Simulation summary

| crystal | symmetry | method | density of states N(E) averaged over approximately E_F ± 0.4 eV [states/eV per atom] |
|---|---|---|---|
| TiMo3Se2Te6 | P3m1 | TPSS | 0.331 |